Rb3CuO2 (P21/c)
functional: DFT-r2SCAN
electron–LO-phonon coupling constant α_e: 3.84
E_b (electron polaron): 108 meV
electron polaron effective mass: 1.8 m₀
average LO phonon energy: 27 meV

BaIn2(P2O7)2 (C2/c), at 600 K
functional: DFT-r2SCAN
lattice thermal conductivity κ_L in the a direction: 1.1 W/m·K
lattice thermal conductivity along the b axis: 0.71 W/m·K
c-axis lattice thermal conductivity: 1.0 W/m·K